First-principles data

| crystal | case | functional | remark | ionization potential [eV] |
|---|---|---|---|---|
| molybdenum(IV) telluride (MoTe₂) | atomically thin sheet | WC | - | 4.89 |
| tungsten(IV) sulfide (WS₂) | atomically thin sheet | rSCAN | - | 5.96 |
| WMoS4 | sheet | HSE06@PBE | - | 5.99 |
| tungsten(IV) telluride (WTe₂) | atomically thin sheet | DFT-PBE | - | 4.69 |
| stannic selenide (SnSe₂) | atomically thin sheet, in the unit cell of PtSe₂ | DFT-PBE | - | 5.73 |
| InBi₂SbS₆ | atomically thin sheet | DFT-PBEsol | doubtful | 5.82 |
| ZnSnSSe | atomically thin sheet, in the unit cell of SnCdSSe | hybrid DFT (HSE06) | doubtful | 5.13 |
| ZnSnSe₂ | atomically thin sheet | DFT-PBEsol | doubtful | 6.18 |
| AlBAs₂ | atomically thin sheet | DFT-PBE | - | 5.08 |
| ZrHfSe₂Te₂ | atomically thin sheet, in-plane ε_xx = ε_yy = +3.6% | DFT-PBE | doubtful | 4.97 |
| CdGeCl6 | sheet | PBE+D3 | - | 7.73 |
| SnCdCl₆ | atomically thin sheet | SCAN | - | 8.38 |